Calculated properties

When B on C's site next to S on C's site in 4H-SiC [P63mc] (4H polytype, charge 0, spin 1/2, on the hexagonal site of C and the quasi-cubic site of C, about C1 symmetry, nucleus: Si with 4 C at 1.88 to 1.89 Å, 2.72 Å from the atom with the most spin) is calculated with PBEsol on HSE06 geometries (remark: probably depends on the cell's size; rough, as it's sensitive to the k-mesh; the isotropic part lacks core polarization), the ²⁹Si isotropic hyperfine coupling constant is -33.6 MHz and the anisotropic part b of the silicon-29 hyperfine interaction (where A∥ = a + 2b) is -1.64 MHz.